DFT results

Calculations on an O atom (bonded to 2 In at 2.06 to 2.10 Å and 1 Hf at 2.17 Å; 4.1 Å from the defect's centre; 1.4 Å into the amorphous In2O3 from the interface) at Al on In's site with added H (charge +1; 1.0 Å into the amorphous HfO2 from the interface) in a stack of amorphous HfO2/amorphous In2O3 heterostructure with HSE06 (remark: one small model of the interface) yield an IAO partial charge on O in the ground state of -0.83 e.